Formula & Method & TS B···Cl distance (bond cleavage) [angstrom] & Imaginary frequency of the transition state (magnitude, rigid slab) [cm^-1] & net adsorbate charge at the transition state from Bader analysis [e] & ZPE(TS) − ZPE(reactant state) [eV] \\
\hline
the reaction BH2Cl* → BH2* + Cl* on Rh(100) & rev-vdW-DF2 & 2.29 & 173 & -0.21 & -0.02 \\